Formula  Space group  Theory  ΔH_f [eV/atom]
Sc2Zn3Si (scandium zinc silicide)  Pmc2_1, orthorhombic  DFT (r2SCAN)  -0.52